When a defect pair of hydrogen at an interstitial site and a vanadium-for-silicon substitution in 4H-SiC (4H polytype, charge -1, spin 1/2, on the hexagonal site of Si, about Cs symmetry, nucleus: C with 3 Si at 1.84 to 1.87 Å and 1 V at 2.00 Å, 2.0 Å from the atom with the most spin, mean of 2 alike) is calculated with r2SCAN on HSE06 geometries (remark: in a test radical the isotropic part was over 25% off the all-electron value), the isotropic ¹³C hyperfine coupling constant is -13.8 MHz and the b(¹³C) (where A∥ = a + 2b) is 1.13 MHz.
We ran DD-PBE0 on HSE06 geometries on Ru on C's site in C [Fd-3m] (charge -1, spin 1/2, about C3v symmetry, nucleus: C with 4 C at 1.49 to 1.55 Å, 2.7 Å from the atom with the most spin, mean of 3 alike) and found that its isotropic ¹³C hyperfine coupling constant is 13.5 MHz, its b(¹³C) (where A∥ = a + 2b) is 1.28 MHz and its spin density integrated over the atom's Voronoi cell is 0.019 electrons.
When a defect pair of a tungsten-for-hafnium substitution and a carbon-for-oxygen substitution in monoclinic HfO2 (charge +1, spin 1/2, on the O site with 4 Hf at a mean 2.20 Å, about C1 symmetry, nucleus: C with 1 W at 1.91 Å and 3 Hf at 2.33 to 2.44 Å, part of the defect and with the most spin) is calculated with PBEsol on HSE06 geometries (remark: this charge is never the stable one), the isotropic ¹³C hyperfine coupling constant is 34.4 MHz, the b(¹³C) (where A∥ = a + 2b) is 49.6 MHz and the spin density integrated over the atom's Voronoi cell is 0.598 electrons.